Calculated properties

At the DFT-r2SCAN level, neutral interstitial O ($\mathrm{O_{i}}$) in Pb$_{4}$SnS$_{2}$Se$_{3}$ (C2/m, no. 12) (30-atom cell) shows a largest shift of a host atom of 0.473 Å.

According to DFT-PBEsol, neutral interstitial H ($\mathrm{H_{i}}$) in ordered Ba$_{0.75}$Sr$_{0.25}$Si$_{2}$ (R32, no. 155) (24-atom cell) has a largest shift of a host atom of 0.255 Å.

At the DFT-PBEsol level, a neutral Al vacancy defect ($\mathrm{v_{Al}}$) in ordered Ga$_{1.5}$Al$_{0.5}$NAs (Cmm2, no. 35) (32-atom cell) shows a largest shift of a host atom of 0.499 Å.

At the DFT-PBEsol level, neutral interstitial Sn ($\mathrm{Sn_{i}}$) in stannite Cu$_{2}$CdSnS$_{4}$ (32-atom cell) shows a largest shift of a host atom of 1.907 Å.

At the DFT-PBEsol level, neutral interstitial Rb ($\mathrm{Rb_{i}}$) in RbMg$_{2}$AsSe (I-4m2, no. 119) (under -1% of biaxial strain in the (001) plane (on the ordered crystal's own axes), 25-atom cell) shows a largest shift of a host atom of 1.432 Å.

According to DFT-PBE, neutral interstitial Li ($\mathrm{Li_{i}}$) in cubic BAs (54-atom cell) has a largest shift of a host atom of 0.055 Å.

At the DFT-PBE level, a neutral B interstitial in Ni3Si (Pm-3m) (32-atom cell) shows a largest shift of a host atom of 0.102 Å.

At the DFT-PBEsol level, a neutral H interstitial in B20 CoSi (P213) (32-atom cell) shows a largest shift of a host atom of 0.080 Å.